According to r²SCAN on r²SCAN+rVV10 geometries, one He atom in porous carbon-doped oxide (SiCOH) with a methyl-to-silicon ratio of 2:3 (Si27C18O45H54 supercell) (in the limiting constriction of one cell, whose centre lies 2.55 Å from the nearest atom of the undistorted network, shortest contact 2.63 Å for He···H) (remark: not checked against measurements; the glass is a bond-switching model) has a barrier to permeation (highest point of the easiest path through the glass, relative to the free gas) of 0.02 eV and a barrier to diffusion (highest point of the easiest path through the glass, relative to the lowest site) of 0.02 eV.
At the r²SCAN on r²SCAN+rVV10 geometries level, one CH4 molecule in a-SiO2 (normal density, bond-switching model) (single-cell bottleneck in a ring containing 7 silicon and 7 oxygen atoms, center-to-nearest-atom distance 2.23 Å in the pristine glass, closest approach 1.95 Å between H and O) (remark: not checked against measurements; the glass is a bond-switching model) shows a barrier to permeation (highest point of the easiest path through the glass, relative to the free gas) of 1.61 eV and a barrier to diffusion (highest point of the easiest path through the glass, relative to the lowest site) of 1.55 eV.
According to r²SCAN on r²SCAN+rVV10 geometries, one Xe atom in Si4O5N2 in non-crystalline form (bottleneck of one cell, ring = 7 Si + 2 N + 5 O, d(bottleneck center–nearest atom) = 1.6 Å in the unperturbed host, guest–host d_min = 2.56 Å for Xe···O) (remark: not checked against measurements; a learned potential made the glass) has a barrier to permeation (highest point of the easiest path through the glass, relative to the free gas) of 5.88 eV and a barrier to diffusion (highest point of the easiest path through the glass, relative to the lowest site) of 4.87 eV.